transition-state theory on ωB97M-V//r²SCAN+rVV10 gives the reaction O-[C4H12NSi]* + Hf(NMe2)4 → O-Hf(NMe2)3* + [C4H12NSi]NMe2 (Hf(NMe2)4 = tetrakis(dimethylamido)hafnium) at a full inhibitor layer of bis(dimethylamino)dimethylsilane (bound by SiMe2(NMe2)2 + H* → SiC4H12N* + C2H7N; 1.7 per nm²) on amorphous HfO2 with 6.7 OH per nm² (1.19 nm² cell, gas at 10 Pa) (remark: not checked against measurements; a higher saddle may lie on the way; an unconfirmed saddle; one patch of a glass that a learned potential made; other bonds change too; with estimated vibrations) a log10 of the rate constant of the reaction from the adsorbed state in s⁻¹ (250 °C) of -7.4.